According to HSE06 ΔSCF on r2SCAN geometries, Al on Hf's site next to interstitial Li in monoclinic HfO2 (P21/c) (charge 0, atom: O with 1 Li at 2.00 Å, 1 Al at 2.01 Å and 2 Hf at 2.13 to 2.20 Å, 2.0 Å from the defect) (remark: such values missed their lab check) has a ΔE_B(O 1s) relative to the same site in the perfect lattice of -0.13 eV and an O 1s BE shift referenced to the mean over O sites in the pristine host of -0.39 eV.
At the GGA-PBEsol level, randomly placed Mg atoms on Ru sites in Ru (P63/mmc) (6.2 per 100 lattice sites) shows a typical d_NN(Mg–Mg) of 3.56 angstrom, a typical nearest-neighbor distance from Mg to Ru of 2.66 angstrom and a typical d_NN(Ru–Ru) of 2.59 angstrom.